Computed values

Formula, Symmetry, Functional, Energy of formation [eV per atom]
ZrIrSb, P4̄2m, DFT (r2SCAN), -0.79